{"compound": "alpha-GaN", "system": "complex of a Mg atom occupying a Ga lattice site and a Li atom occupying a Ga lattice site, charge -1, spin 1, about Cs symmetry, nucleus: Ga with 4 N at 1.92 to 1.96 Å, 1.92 Å from the atom with the most spin, mean of 2 alike", "method": "DD-PBE0 on HSE06 geometries", "remark": "the isotropic part lacks core polarization", "⁶⁹Ga isotropic hyperfine coupling [MHz]": -49.6, "dipolar hyperfine coupling T(⁶⁹Ga) (A∥ = A_iso + 2T) [MHz]": -0.68}